The band of the bend of OH bonded to Si (one mode per cell) at the reacting site after the step O-H* + Ir(EtCp)(cod) → O-Ir(cod)* + EtCpH (cod = 1,5-cyclooctadiene) on α-cristobalite SiO<sub>2</sub>(101) slab bearing 4.9 single silanols (≡Si-OH) per square nanometer of surface (slab model with a cell area of 1.6 nm²) was studied in r2SCAN+rVV10 (remark: the product may have lower forms), where its share of the named motion in the band equals 61 %.

The band of the antisymmetric deformation of CH3 bonded to N (mixed with the antisymmetric deformation of CH3 bonded to Si; 4 modes per cell) at the reacting site before the step O-H* + O-SiMe2(NMe2)* → (O)2SiMe2* + HNMe2 (earlier: SiMe2(NMe2)2 binds at O-H and loses NMe2 as HNMe2) on hydroxylated α-Al2O3(0001), with 15.3 bridging OH per nm² (1.4 nm² cell) was studied in r2SCAN+rVV10, where its share of the named motion in the band equals 70 %.